Simulation summary

| crystal | system | functional | net atomic charge of hafnium in the Hirshfeld scheme [e] | q_min (Hirshfeld, one NMe2 ligand) [e] | highest Hirshfeld charge on an NMe2 ligand [e] | q_Hirsh(OAc) [e] |
|---|---|---|---|---|---|---|
| gaseous Hf(NMe2)3(OAc) | name: (acetato)tris(dimethylamido)hafnium | ωB97X-D3(BJ) | 0.71 | -0.18 | -0.15 | -0.20 |